Computed values

a-InGaZnO4 at a low density of 4.75 g/cm³, O atom (bonded to 2 In and 1 Ga at 1.88 to 2.11 Å), sample 7, generated by quenching, no defect introduced
functional: HSE06 on r2SCAN geometries
remark: such values missed their lab check; a learned potential made the glass
¹⁷O QCC (C_Q): 5.58 MHz